Computed values

[PBE+SOC] HfSe2 (hafnium(IV) selenide), nanosheet: electron affinity = 4.94 eV
[DFT-PBEsol] CrOBr, sheet: electron affinity = 4.64 eV
[DFT-HSE06] MoTe2, sheet: electron affinity = 3.67 eV
[DFT-PBEsol] InCl3 (indium trichloride), nanosheet: electron affinity = 4.17 eV
[DFT-PBEsol] InI (indium monoiodide), nanosheet: electron affinity = 2.80 eV
[r²SCAN+rVV10] WTe2, sheet: electron affinity = 3.72 eV
[DFT (LDA)] Al2SeS, sheet: electron affinity = 4.11 eV
[DFT (LDA)] TlI (thallium monoiodide), nanosheet, +2% biaxial strain in its plane: electron affinity = 2.94 eV
[DFT-PBEsol] HfZrS2Se2, nanosheet, +1.5% biaxial strain in its plane: electron affinity = 5.21 eV
[PBE+D3(BJ)] CuTe2Br, nanosheet: electron affinity = 4.11 eV
[PBE0@PBE] InSe (indium(II) selenide), nanosheet, +2% biaxial strain in its plane: electron affinity = 4.32 eV
[DFT-PBEsol] Ga4SeS3, sheet, -0.8% uniaxial strain in its plane, at right angles to a shortest lattice vector (remark: doubtful): electron affinity = 3.76 eV